zincblende SiGe, carbon interstitial defect, an ordered alloy, charge 0, atom: Ge with 4 Si at 2.37 to 2.40 Å, 3.3 Å from the defect; r²SCAN ΔSCF (remark: such values missed their lab check; one k-point can split like atoms by about 0.3 eV); Ge 2p binding energy shift with respect to the pristine bulk -0.23 eV; Ge 2p initial-state CLS vs. defect-free bulk -0.18 eV; final-state relaxation contribution to the Ge 2p BE shift from the perfect-lattice value -0.05 eV